Simulation summary

ordered ZnTe0.75S0.25 in P-43m (ε_biax = -2.4% in the (001) plane, all other strains zero) was studied in PBEsol, where its ⟨dNN⟩ equals 2.429 angstrom, its minimum first-shell coordination distance d_min of Te equals 2.571 angstrom and its longest Te–neighbour distance in the first coordination sphere equals 2.573 angstrom.
In4TeSeS2 in R3m (+2.25% shear strain between [1-100] and [0001]) was studied in PBE+D3(BJ), where its ⟨dNN⟩ equals 2.650 angstrom, its minimum first-shell coordination distance d_min of In equals 2.575 angstrom and its longest In–neighbour distance in the first coordination sphere equals 2.800 angstrom.